Computed values

crystal	space group	system	measured	method	theoretical energy band gap [eV]
CuTi₂Te₄	C2/m	-	-	HSEsol+SOC	0.00
CH₄N₂Se	P4̄2₁m	+3% equibiaxial strain in (001), other strain components zero	-	HSE06+D3	4.54
CdAl₂O₄	Imma	+4.5% (001) biaxial strain	-	PBEsol+D3(BJ)	1.66
Ag₇Zr₆F₃₁	R3̄	+0.5% strain applied along the [112̄0] axis	-	evGW0@r²SCAN	6.29
CdAl₄Sb₄Se	R3m	-1.2% strain applied along the [112̄0] axis	-	hybrid DFT (HSE06)	1.50
TeAsI	P21/m	+1.2% biaxial strain in the (100) plane	-	HSE06+D3	1.30
TiCo	Pm3̄m	-1.2% strain applied along the [111] axis	unstrained TiCo (Pm-3m): band gap = 0 eV (a metal, no gap)	hybrid DFT (HSE06)	0.00
HfNb₂P	Cmcm	+4.5% (001) biaxial strain	-	WC	0.00
RbAs4N3O6	P6/mmm	-	-	rev-vdW-DF2	2.62
C₂₄H₁₂Cl₆	P1̄	-	-	TASK	1.77
BaZrO₃	I4/mcm	-	BaZrO3 (cubic perovskite, Pm-3m): band gap = 5.3 eV	r²SCAN0	5.87
V₂Al	Fmmm	-	-	PBEsol+DMFT	0.00